Simulation summary

* 3C-SiC(001)-2×1 with H on all other surface sites, reaction AlCl3(g) → AlCl2* + Cl* (dissociative adsorption) at the two atoms of one dimer (bare Si and bare Si), A = 1.52 nm² per surface cell: r2SCAN+rVV10 Al-Si bond length of the newly formed bond in the product 2.48 Å, Cl-Si bond length of the newly formed bond in the product 2.07 Å